Q: What does DFT (r2SCAN) give for Pt₂BaB₂ (Cmcm, No. 63)?
A: The width of the photon-energy range with indefinite permittivity is 0.00 eV, the chroma is 9, the L* is 53, the a* (CIE 1976 L*a*b*) is 2, the b* is -9 and the lowest of the three principal plasma energies is 1.03 eV.

Q: What does DFT (r2SCAN) give for CoFeScSi₂ (I-4m2, No. 119)?
A: The width of the photon-energy range with indefinite permittivity is 0.00 eV, the chroma is 5, the L* is 70, the a* (CIE 1976 L*a*b*) is 5, the b* is 1 and the lowest of the three principal plasma energies is 3.87 eV.

Q: What does r2SCAN+rVV10 give for Ag₂SbTe₃ (P-3m1, No. 164)?
A: The width of the photon-energy range with indefinite permittivity is 0.00 eV, the chroma is 7, the L* is 83, the a* (CIE 1976 L*a*b*) is -2, the b* is -7 and the lowest of the three principal plasma energies is 4.59 eV.

Task: estimate the DFT (r2SCAN) result for HgPd (Pm-3m, No. 221).
Answer: width of the photon-energy range with indefinite permittivity 0.00 eV, chroma 8, L* 76, a* (CIE 1976 L*a*b*) 2, b* 7 and lowest of the three principal plasma energies 7.14 eV

Task: estimate the DFT (r2SCAN) result for Ni₂ZrLi (Fm-3m, No. 225).
Answer: width of the photon-energy range with indefinite permittivity 0.00 eV, chroma 5, L* 73, a* (CIE 1976 L*a*b*) 1, b* -5 and lowest of the three principal plasma energies 5.74 eV

Task: estimate the DFT (r2SCAN) result for CsCl-type LiHg (Pm-3m).
Answer: width of the photon-energy range with indefinite permittivity 0.00 eV, chroma 3, L* 89, a* (CIE 1976 L*a*b*) 1, b* -3 and lowest of the three principal plasma energies 8.39 eV

Task: estimate the DFT (r2SCAN) result for Bi₄PbHg₃Li₂ (P4/mmm, No. 123).
Answer: width of the photon-energy range with indefinite permittivity 0.00 eV, chroma 2, L* 92, a* (CIE 1976 L*a*b*) -1, b* 2 and lowest of the three principal plasma energies 5.46 eV

Task: estimate the DFT (r2SCAN) result for AlCu₃ (I4/mmm, No. 139).
Answer: width of the photon-energy range with indefinite permittivity 0.00 eV, chroma 30, L* 78, a* (CIE 1976 L*a*b*) 30, b* 3 and lowest of the three principal plasma energies 8.45 eV

Task: estimate the DFT (r2SCAN) result for TaSeS (P6₃mc, No. 186).
Answer: width of the photon-energy range with indefinite permittivity 0.51 eV, chroma 11, L* 56, a* (CIE 1976 L*a*b*) 2, b* -11 and lowest of the three principal plasma energies 1.28 eV

Q: What does DFT (r2SCAN) give for TiAl7B4 (P-3m1)?
A: The width of the photon-energy range with indefinite permittivity is 0.00 eV, the chroma is 2, the L* is 93, the a* (CIE 1976 L*a*b*) is 1, the b* is 2 and the lowest of the three principal plasma energies is 4.03 eV.

Q: What does DFT (r2SCAN) give for CoB (Pnma, No. 62)?
A: The width of the photon-energy range with indefinite permittivity is 0.00 eV, the chroma is 8, the L* is 81, the a* (CIE 1976 L*a*b*) is -1, the b* is 8 and the total solar absorptance of a smooth, flat surface is 41 %.

Task: estimate the DFT (r2SCAN) result for pyrite-type SiAs₂.
Answer: width of the photon-energy range with indefinite permittivity 0.00 eV, chroma 4, L* 76, a* (CIE 1976 L*a*b*) 1, b* -4 and lowest of the three principal plasma energies 3.07 eV

Q: What does r2SCAN+rVV10 give for Y₃C₂ (P-3m1, No. 164)?
A: The width of the photon-energy range with indefinite permittivity is 0.05 eV, the chroma is 4, the L* is 69, the a* (CIE 1976 L*a*b*) is 0.00, the b* is 4 and the lowest of the three principal plasma energies is 0.86 eV.

Q: What does DFT (r2SCAN) give for NiSrSi₂ (Cmcm, No. 63)?
A: The width of the photon-energy range with indefinite permittivity is 0.00 eV, the chroma is 5, the L* is 68, the a* (CIE 1976 L*a*b*) is 5, the b* is 1 and the lowest of the three principal plasma energies is 3.47 eV.

Q: What does DFT (r2SCAN) give for Hf2MoB6 (R-3m)?
A: The width of the photon-energy range with indefinite permittivity is 0.00 eV, the chroma is 9, the L* is 76, the a* (CIE 1976 L*a*b*) is -1, the b* is 9 and the lowest of the three principal plasma energies is 6.11 eV.

Q: What does DFT (r2SCAN) give for BaRhSi3 (I4mm)?
A: The width of the photon-energy range with indefinite permittivity is 0.00 eV, the chroma is 9, the L* is 76, the a* (CIE 1976 L*a*b*) is 4, the b* is 8 and the lowest of the three principal plasma energies is 4.04 eV.

Q: What does DFT (r2SCAN) give for half-Heusler NiTiSb?
A: The width of the photon-energy range with indefinite permittivity is 0.00 eV, the chroma is 4, the L* is 74, the a* (CIE 1976 L*a*b*) is -2, the b* is -3 and the lowest of the three principal plasma energies is 1.89 eV.

Task: estimate the r2SCAN+rVV10 result for Ta₂Te (P4/nmm, No. 129).
Answer: width of the photon-energy range with indefinite permittivity 0.00 eV, chroma 5, L* 76, a* (CIE 1976 L*a*b*) 2, b* 5 and lowest of the three principal plasma energies 1.69 eV

Q: What does r2SCAN+rVV10 give for ZnBaSbP (P4/nmm, No. 129)?
A: The width of the photon-energy range with indefinite permittivity is 1.02 eV, the chroma is 13, the L* is 60, the a* (CIE 1976 L*a*b*) is 12, the b* is -5 and the lowest of the three principal plasma energies is 1.21 eV.

Q: What does DFT (r2SCAN) give for Sn₂Li₅ (R-3m, No. 166)?
A: The width of the photon-energy range with indefinite permittivity is 0.00 eV, the chroma is 6, the L* is 68, the a* (CIE 1976 L*a*b*) is -2, the b* is -6 and the lowest of the three principal plasma energies is 3.87 eV.

Task: estimate the DFT (r2SCAN) result for Cd₂Hg (I4/mmm, No. 139).
Answer: width of the photon-energy range with indefinite permittivity 0.00 eV, chroma 5, L* 91, a* (CIE 1976 L*a*b*) 0.00, b* -4 and lowest of the three principal plasma energies 7.95 eV

Q: What does r2SCAN+rVV10 give for Nb6RhPd (Pm-3)?
A: The width of the photon-energy range with indefinite permittivity is 0.00 eV, the chroma is 1, the L* is 85, the a* (CIE 1976 L*a*b*) is -1, the b* is -1 and the lowest of the three principal plasma energies is 2.92 eV.

Q: What does r2SCAN+rVV10 give for BiCuBa (P6₃/mmc, No. 194)?
A: The width of the photon-energy range with indefinite permittivity is 0.00 eV, the chroma is 15, the L* is 75, the a* (CIE 1976 L*a*b*) is -1, the b* is 15 and the total solar absorptance of a smooth, flat surface is 56 %.

Task: estimate the r2SCAN+rVV10 result for TlLi₃N (P3m1, No. 156).
Answer: width of the photon-energy range with indefinite permittivity 0.57 eV, chroma 4, L* 78, a* (CIE 1976 L*a*b*) 0.00, b* 4 and lowest of the three principal plasma energies 1.54 eV

Q: What does DFT (r2SCAN) give for CaPt2Ga2 (I4/mmm)?
A: The width of the photon-energy range with indefinite permittivity is 0.00 eV, the chroma is 19, the L* is 85, the a* (CIE 1976 L*a*b*) is -1, the b* is 19 and the lowest of the three principal plasma energies is 4.79 eV.

Q: What does DFT (r2SCAN) give for B19 Mg₀.₅Cd₀.₅?
A: The width of the photon-energy range with indefinite permittivity is 0.00 eV, the chroma is 2, the L* is 94, the a* (CIE 1976 L*a*b*) is -1, the b* is 1 and the lowest of the three principal plasma energies is 6.20 eV.

Task: estimate the DFT (r2SCAN) result for InCdMgLi (F-43m, No. 216).
Answer: width of the photon-energy range with indefinite permittivity 0.00 eV, chroma 11, L* 95, a* (CIE 1976 L*a*b*) -4, b* 10 and lowest of the three principal plasma energies 7.65 eV

Task: estimate the r2SCAN+rVV10 result for Sc2SnC (P63/mmc).
Answer: width of the photon-energy range with indefinite permittivity 0.45 eV, chroma 10, L* 79, a* (CIE 1976 L*a*b*) 0.00, b* 10 and lowest of the three principal plasma energies 1.63 eV

Q: What does DFT (r2SCAN) give for PbPd₂Mg₉ (P4/mmm, No. 123)?
A: The width of the photon-energy range with indefinite permittivity is 0.00 eV, the chroma is 1, the L* is 91, the a* (CIE 1976 L*a*b*) is -1, the b* is 1 and the lowest of the three principal plasma energies is 5.65 eV.

Task: estimate the DFT (r2SCAN) result for CaAs3 (C2/m).
Answer: width of the photon-energy range with indefinite permittivity 0.00 eV, chroma 4, L* 70, a* (CIE 1976 L*a*b*) 0.00, b* -4 and total solar absorptance of a smooth, flat surface 60 %

Q: What does DFT (r2SCAN) give for Y3Cu2Si4 (P-62m)?
A: The width of the photon-energy range with indefinite permittivity is 0.00 eV, the chroma is 2, the L* is 74, the a* (CIE 1976 L*a*b*) is 1, the b* is 1 and the lowest of the three principal plasma energies is 3.34 eV.

Q: What does DFT (r2SCAN) give for Sc2PdPt (Amm2)?
A: The width of the photon-energy range with indefinite permittivity is 0.00 eV, the chroma is 4, the L* is 76, the a* (CIE 1976 L*a*b*) is -1, the b* is 4 and the lowest of the three principal plasma energies is 3.37 eV.